## non-crystalline In–Ga–Zn oxide with [In]:[Ga]:[Zn] = 2:1:1, Ga atom (bonded to 4 O; 3.14 Å from the defect) at interstitial H (charge +1; as a hydroxyl; nearest metals Zn at 2.4 Å, Ga at 2.5 Å, In at 2.7 Å, Zn at 2.8 Å and Ga at 3.1 Å)
LAK on r²SCAN geometries results
remark: such values missed their lab check; a learned potential made the glass; the sign means little, as η is near 1
⁷¹Ga quadrupole coupling C_Q (eQV_zz/h): -19.3 MHz

## gaseous MoF5(NHtBu)⁻, doublet, anion of: (tert-butylamido)pentafluoromolybdenum
ωB97X-D3(BJ) results
min. Mo-F distance (centre to ligand): 1.877 Å
longest Mo–F distance from the central atom to a ligand: 1.949 Å
R_Mo–N: 1.932 Å
minimum bond angle θ(F–Mo–F): 86 °
maximum F-Mo-F angle: 177 °
narrowest F–Mo–N angle: 85 °

## Ni + Br system (two neutral atoms in free space), lowest state found, impact parameter b = 0, vs. Ecm
scalar-relativistic r²SCAN results
remark: not checked against measurements
turning-point distance for a collision energy of 1000 eV: 0.575 Å
turning-point distance for a collision energy of 3000 eV: 0.3998 Å

## Si0.5Ge0.5(100)-(2×1) surface, each dimer atom capped by one Cl, etch step Cl2(g) → Cl (held as an anion, near the surface but with no covalent bond to it) + Cl (on the site's own Si and its neighbour Ge), with the surface's Si-Ge (the named bond) parted (the first reaction of Cl2 near the Si-Ge dimer bond of (*Ge)(*GeCl)(*Si)SiCl), A = 1.22 nm² per surface cell
RPBE//r²SCAN+rVV10 results
remark: not checked against measurements; one random arrangement of the alloy
initial-state adsorption energy E_ads (negative values indicate binding): 0.12 eV
reaction energy from the separated reactants to the product: 0.70 eV

## gas-phase reaction Mg(iPrCp)2 → Mg(iPrCp) + iPrCp
PBE0-D3(BJ) results
remark: not checked against measurements
DH_298 (bond dissociation enthalpy): 323.3 kJ mol⁻¹
reaction entropy ΔSr (298 K, 1 bar): 219 J/(mol K)

## amorphous InGaZnO4 of low density (5.53 g/cm³), Ga atom (bonded to 4 O at 1.80 to 1.90 Å), defect-free, quenched sample 7
LAK on r²SCAN geometries results
remark: such values missed their lab check; a learned potential made the glass
⁷¹Ga quadrupole coupling C_Q (eQV_zz/h): 33.7 MHz

## interstitial O2 molecule in amorphous In-Ga-Zn oxide (In:Ga:Zn = 10:1:1), site: beside a void, form at q = 0: triplet O2, metal bonds: none on the first O, In at 2.43 Å on the second O
DFT-HSE06 results
remark: a learned potential made the glass; not checked against measurements, and a related check on crystals missed; one site in one model
effective correlation energy U_eff: 0.32 eV

## the reaction HCl* → Cl* + H* on Rh(111) precovered with 7.9 CO per nm², 1.01 nm² cell
harmonic transition-state theory on RPBE//rev-vdW-DF2 results
remark: the reactant is unbound in this method, so this means little
log10 of the forward rate constant in s⁻¹ at 200 °C: 11.5
log10 of the forward rate constant in s⁻¹ at 300 °C: 11.8
log10 of the forward rate constant in s⁻¹ at 400 °C: 12.0